Simulation summary

ωB97M-V/SMD//B3LYP-D4 run on the second intermediate in the aqueous cleavage of the Ga-As bond of Ga(OH)2(H2O)-AsH2 (a cluster model of GaAs) by HF, 3 further explicit waters, etchant at 1 mol/L, a path on which the metal first binds the new group; at this point: with the bond whole and a new group other than water on the metal finished: Ga–As(leaving group) Wiberg bond index = 0.41, leaving-arsenic IAO charge = 0.28 e
ωB97M-V/SMD//B3LYP-D4 run on third oxidation transition state of the Ga-As bond in the GaAs model cluster Ga(OH)2(H2O)-AsH2 with aqueous Br2, 3 further explicit waters, etchant at 1 mol/L, multistep oxidation; at this point: Ga-Br forms, Ga-As breaks and As-Br breaks finished: Ga–As(leaving group) Wiberg bond index = 0.44, Ga-Br Wiberg bond order (forming bond) = 0.33
ωB97M-V/SMD//B3LYP-D4 run on aqueous-phase intermediate of the oxidation of Ga(OH)2(H2O)-AsH2, a GaAs cluster model, at its Ga-As bond by H2O2, 6 further explicit waters, etchant at 1 mol/L, multistep oxidation; at this point: with the bond whole and a new group other than water on the metal finished: Ga–As(leaving group) Wiberg bond index = 0.99, IAO net charge q(Ga) of the central atom = 1.05 e, leaving-arsenic IAO charge = -0.10 e